First-principles data

Formula; Symmetry; Theory; Remark; Result
monoclinic CrNbMo4W2C8; Cm, monoclinic; r²SCAN; -; "DOS near E_F (about ±0.4 eV) 0.311 states/eV per atom; ΔH_mix relative to WMo2CrC4 (Imm2) and WMo2NbC4 (Imm2) 3.631 meV per atom"
tetragonal ordered Ta0.5Nb2.5In; I4/mmm, tetragonal; LDA; doubtful: it includes the strain energy of another functional's geometry; ΔH_mix relative to Ta3In (P4/mmm) and Nb3In (P4/mmm) -6.898 meV per atom